DFT results

DFT (PBEsol) predicts that MgLa2Co2 (Cmmm) (+1.2% uniaxial strain along [001]) has a mean atomic volume of 23 Å³ per atom.

PBEsol+D3(BJ)+SOC gives Y2Pt2In (P4/mbm) ((001) biaxial strain, ε = -1.5%) (remark: doubtful) a density of electronic states g(E) within roughly 0.2 eV on either side of the Fermi level of 0.634 states/eV per atom.

SCAN predicts that Ca2Hf7O16 (R-3) (remark: doubtful: it includes the strain energy of another functional's geometry) has a formation enthalpy of -3.9 eV per atom.

vdW-DF2 predicts that Sc4IrCoAu2 (R-3m) has a density of electronic states g(E) within roughly 0.2 eV on either side of the Fermi level of 0.689 states/eV per atom, a spin polarization P close to the Fermi level of -3.49 % and a max. atomic spin moment m_s of 0.706 μB.